With HSE06, we obtain for V_B in hexagonal BN (at the measured lattice, charge -2, spin 1/2, about Cs symmetry, nucleus: B with 3 N at 1.39 to 1.47 Å, 1.39 Å from the atom with the most spin, mean of 2 alike) (remark: in a test radical the isotropic part was over 25% off the all-electron value) an a_iso(¹¹B) of -7.89 MHz and a ¹¹B anisotropic hyperfine constant b (A∥ = a + 2b) of 3.36 MHz.